Simulation summary

the aqueous [Sc(C₂H₆O₇P₂)(H₂O)₅]⁺ ion (capped trigonal prismatic, singlet, ligand bound by 2 phosphoryl O, protonated at alcohol O and phosphoryl O ×2; ligand, in any protonation state: 1-hydroxyethane-1,1-diphosphonate) was studied in ωB97M-V/SMD//B3LYP-D4 with no outer waters, where its intrinsic atomic orbital partial charge on scandium equals 1.42 e, its intrinsic atomic orbital charge on the 1-hydroxyethane-1,1-diphosphonate ligand equals -1.22 e, its IAO charge per coordinated H2O (avg.) equals 0.16 e and its most positive H atomic charge (IAO) equals 0.441 e.

Within ωB97M-V/SMD//B3LYP-D4 with no outer waters, the [ScCl(H₂O)₇]2+ cation in aqueous media (square antiprismatic, singlet) is found to have an intrinsic atomic orbital partial charge on scandium of 1.38 e, a Cl ligand charge (IAO) of -0.58 e, an IAO charge per coordinated H2O (avg.) of 0.17 e and a most positive H atomic charge (IAO) of 0.438 e.